DFT results

Task: estimate the dielectric-dependent hybrid r2SCAN result for BAs [F-43m, #216].
Answer: calculated energy gap including spin-orbit interaction 1.83 eV
Experimentally, BAs (F-43m) has a band gap of 1.8 eV (approximate value).

Q: What does r2SCAN+rVV10 give for SnO2 [P42/mnm]?
A: The calculated energy gap including spin-orbit interaction is 1.76 eV.
When SnO2 (P42/mnm) is measured, the band gap is 3.6 eV (bulk).

Q: What does dielectric-dependent hybrid r2SCAN give for GaAs [F-43m]?
A: The calculated energy gap including spin-orbit interaction is 1.38 eV.
Experiment gives it a band gap of 1.42 eV (sphalerite, 298 K).

Q: What does dielectric-dependent hybrid r2SCAN give for GaLaO$_{3}$ [Pnma, #62]?
A: The calculated energy gap including spin-orbit interaction is 6.47 eV.
Measurements on it find a band gap of 4.4 eV (orthorhombic perovskite).

Task: estimate the dielectric-dependent hybrid r2SCAN result for SnTe [Fm-3m, #225].
Answer: calculated energy gap including spin-orbit interaction 0.23 eV
Experimentally, it has a band gap of 0.3 eV (0 K).

Task: estimate the dielectric-dependent hybrid r2SCAN result for GaCuTe$_{2}$ [I-42d, #122].
Answer: calculated energy gap including spin-orbit interaction 1.16 eV
In the lab, GaCuTe2 (I-42d) shows a band gap of 1.24 eV (300 K, p-type).

Task: estimate the hybrid DFT (HSE06) result for CdS [P63mc].
Answer: calculated energy gap including spin-orbit interaction 2.19 eV
Experimentally, CdS (sphalerite, F-43m) has a band gap of 2.42 eV (298 K).

Q: What does hybrid DFT (HSE06) give for MoS$_{2}$ [P6$_{3}$/mmc, #194]?
A: The calculated energy gap including spin-orbit interaction is 1.45 eV.